With r2SCAN meta-GGA, we obtain for a neutral Zr-site vacancy (site 1 of 3) in Zr8CO3 (space group #12) (cell size N_atoms = 36) an average DOS within approximately ±0.4 eV of the Fermi level of 0.586 states/eV per atom.
With r2SCAN+SOC, we obtain for Ag3Au (space group #139) (remark: doubtful) an average DOS within approximately ±0.4 eV of the Fermi level of 0.261 states/eV per atom.
With rVV10, we obtain for Bi replacing Pb in NbTiPb2O6 (space group #225) (1/8 substitution) an average DOS within approximately ±0.4 eV of the Fermi level of 0.357 states/eV per atom.
Calculations on neutral interstitial Ga in Ga8PdMg2 (space group #123) (cell size N_atoms = 33) with r2SCAN meta-GGA yield an average DOS within approximately ±0.4 eV of the Fermi level of 0.335 states/eV per atom.
Calculations on Mn substituting for V in VCr3 (space group P4/mmm) (1 in 8) with r2SCAN meta-GGA yield an average DOS within approximately ±0.4 eV of the Fermi level of 0.573 states/eV per atom.
Calculations on a neutral Ni-on-W antisite in NiPtRhW (space group #119) (cell size N_atoms = 32) with DFT (PBEsol) yield an average DOS within approximately ±0.4 eV of the Fermi level of 0.879 states/eV per atom.
Calculations on Sc replacing Ti (next to 4 Co, 4 Mo and 6 Ti) in Co3MoTi4 (space group #123) (1/16 substitution) with r2SCAN+rVV10 yield an average DOS within approximately ±0.4 eV of the Fermi level of 0.945 states/eV per atom.
With vdW-DF-cx, we obtain for Pt replacing Au in Au2NiSc3 (space group #123) (1/8 substitution) an average DOS within approximately ±0.4 eV of the Fermi level of 0.764 states/eV per atom.
With r2SCAN meta-GGA, we obtain for ordered LaAl2Sn1.5Si0.5 (space group #38) an average DOS within approximately ±0.4 eV of the Fermi level of 0.541 states/eV per atom and a highest Gamma-point phonon wavenumber of the calculated cell of 351.3 cm⁻¹.
With DFT (PBEsol), we obtain for a neutral Pd-on-Ru antisite in PdRuV6 (space group #200) (cell size N_atoms = 32) an average DOS within approximately ±0.4 eV of the Fermi level of 1.035 states/eV per atom.
With HSE06 hybrid DFT, we obtain for NiIr3 (space group #123) an average DOS within approximately ±0.4 eV of the Fermi level of 0.673 states/eV per atom.
With optB88-vdW, we obtain for Ga substituting for In in Zr6AgIn (space group Pm-3) (1 in 4) an average DOS within approximately ±0.4 eV of the Fermi level of 1.012 states/eV per atom.
Calculations on Mo replacing W (site 1 of 2) in CoRu5W2 (space group #38) (1/8 substitution) with r2SCAN meta-GGA yield an average DOS within approximately ±0.4 eV of the Fermi level of 0.877 states/eV per atom.
With HISS, we obtain for Al6CuRu7 (space group #123) an average DOS within approximately ±0.4 eV of the Fermi level of 0.615 states/eV per atom.
With MVS, we obtain for Y2La9Ca (space group #123) an average DOS within approximately ±0.4 eV of the Fermi level of 1.492 states/eV per atom.
With r2SCAN meta-GGA, we obtain for a neutral Sr-site vacancy in Ga2Rh2Sr (space group #139) (cell size N_atoms = 25) an average DOS within approximately ±0.4 eV of the Fermi level of 0.266 states/eV per atom.